Computed values

α-Y2TiO5 was studied in G0W0@r2SCAN, where its calculated excess of the least direct gap over the band gap by G0W0, before the exciton equals 0.18 eV.
Within G0W0@r2SCAN, triclinic Cs2Li2TiO4 in P-1, #2 is found to have a calculated excess of the least direct gap over the band gap by G0W0, before the exciton of 0.12 eV.
LuYO3 in Pnma was studied in G0W0@r2SCAN, where its calculated excess of the least direct gap over the band gap by G0W0, before the exciton equals 0.00 eV.
rock-salt SrS in Fm-3m, #225 was studied in G0W0@r2SCAN, where its calculated excess of the least direct gap over the band gap by G0W0, before the exciton equals 0.53 eV.
Within G0W0@r2SCAN, InGa3N4 in Cm is found to have a calculated excess of the least direct gap over the band gap by G0W0, before the exciton of 0.00 eV.
Within G0W0@r2SCAN, Zn8SbO5(BO3)2(OH)3 in C2 is found to have a calculated excess of the least direct gap over the band gap by G0W0, before the exciton of 0.00 eV.
monoclinic HgZn2Te3 in Cc, #9 was studied in G0W0@r2SCAN, where its calculated excess of the least direct gap over the band gap by G0W0, before the exciton equals 0.00 eV.
tetragonal Zn2SnS4 in I-42m, #121 was studied in G0W0@r2SCAN, where its calculated excess of the least direct gap over the band gap by G0W0, before the exciton equals 0.00 eV.
Within G0W0@r2SCAN, α-Hf2O(PO4)2 is found to have a calculated excess of the least direct gap over the band gap by G0W0, before the exciton of 0.16 eV.
Within G0W0@r2SCAN, wolframite InTaO4 is found to have a calculated excess of the least direct gap over the band gap by G0W0, before the exciton of 0.21 eV.
orthorhombic Ca3Sn2O7 in Cmc2_1, #36 was studied in G0W0@r2SCAN, where its calculated excess of the least direct gap over the band gap by G0W0, before the exciton equals 0.06 eV.
Within G0W0@r2SCAN, monoclinic Ge2SeS in P2_1/m, #11 is found to have a calculated excess of the least direct gap over the band gap by G0W0, before the exciton of 0.00 eV.
Y4Al4O11 in P1 was studied in G0W0@r2SCAN, where its calculated excess of the least direct gap over the band gap by G0W0, before the exciton equals 0.21 eV.
monoclinic Ca2Hf3O8 in C2/m, #12 was studied in G0W0@r2SCAN, where its calculated excess of the least direct gap over the band gap by G0W0, before the exciton equals 0.15 eV.
Within G0W0@r2SCAN, orthorhombic Sr2Si is found to have a calculated excess of the least direct gap over the band gap by G0W0, before the exciton of 0.00 eV.
Within G0W0@r2SCAN, triclinic Ca5Ge3O11 in P-1, #2 is found to have a calculated excess of the least direct gap over the band gap by G0W0, before the exciton of 0.00 eV.
Within G0W0@r2SCAN, tetragonal Ga2MoO6 in P4_2/mnm, #136 is found to have a calculated excess of the least direct gap over the band gap by G0W0, before the exciton of 0.00 eV.
orthorhombic perovskite LaScO3 was studied in G0W0@r2SCAN, where its calculated excess of the least direct gap over the band gap by G0W0, before the exciton equals 0.00 eV.
rock-salt KCl in Fm-3m was studied in G0W0@r2SCAN, where its calculated excess of the least direct gap over the band gap by G0W0, before the exciton equals 0.00 eV.
cubic LiAlSi in F-43m, #216 was studied in G0W0@r2SCAN, where its calculated excess of the least direct gap over the band gap by G0W0, before the exciton equals 1.77 eV.
Cd2Sn2AsP3 in C2 was studied in G0W0@r2SCAN, where its calculated excess of the least direct gap over the band gap by G0W0, before the exciton equals 0.00 eV.
monoclinic K2Ti3O7 in P2_1/m, #11 was studied in G0W0@r2SCAN, where its calculated excess of the least direct gap over the band gap by G0W0, before the exciton equals 0.06 eV.
orthorhombic Cs2CeO3 in Cmc2_1, #36 was studied in G0W0@r2SCAN, where its calculated excess of the least direct gap over the band gap by G0W0, before the exciton equals 0.00 eV.
triclinic (C6H13N2)(H2AsO4)·H2O in P-1, #2 was studied in G0W0@r2SCAN, where its calculated excess of the least direct gap over the band gap by G0W0, before the exciton equals 0.04 eV.
orthorhombic InVO4 in Cmcm, #63 was studied in G0W0@r2SCAN, where its calculated excess of the least direct gap over the band gap by G0W0, before the exciton equals 0.00 eV.
Within G0W0@r2SCAN, ZrGe2O6 in P-31m is found to have a calculated excess of the least direct gap over the band gap by G0W0, before the exciton of 0.22 eV.
Within G0W0@r2SCAN, tetragonal LiReO2F4 in P-42_1m, #113 is found to have a calculated excess of the least direct gap over the band gap by G0W0, before the exciton of 0.00 eV.
Within G0W0@r2SCAN, Cd3ZnS4 in P-43m is found to have a calculated excess of the least direct gap over the band gap by G0W0, before the exciton of 0.00 eV.
Within G0W0@r2SCAN, Tl4Si5O12 in C2/c is found to have a calculated excess of the least direct gap over the band gap by G0W0, before the exciton of 0.00 eV.
Within G0W0@r2SCAN, cubic Mg3NF3 in Pm-3m, #221 is found to have a calculated excess of the least direct gap over the band gap by G0W0, before the exciton of 0.00 eV.
Within G0W0@r2SCAN, triclinic Sr4Sn4O11 in P1, #1 is found to have a calculated excess of the least direct gap over the band gap by G0W0, before the exciton of 0.13 eV.
rhombohedral Sc6WO12 in R-3, #148 was studied in G0W0@r2SCAN, where its calculated excess of the least direct gap over the band gap by G0W0, before the exciton equals 0.09 eV.